Computed values

Compound  Symmetry  Functional  E_f [eV per atom]
cubic Cs2KMnF6  -  PBE0  -2.9
Mn5Si3O12  Ia-3d  BEEF-vdW  -2.1
chalcopyrite AgAlSe2  I-42d  SCAN  -0.7
spinel CdCr2Se4  Fd-3m  vdW-DF3-opt2  -0.5